Computed values

rVV10+U+SOC run on Mg5VO6 (space group C2/m) finished: largest local magnetic moment (spin contribution) = 2.665 μB, max. abs. orbital moment on a single atom = 0.027 μB
HISS run on CeWO4 (space group C2/c) finished: largest local magnetic moment (spin contribution) = 0.945 μB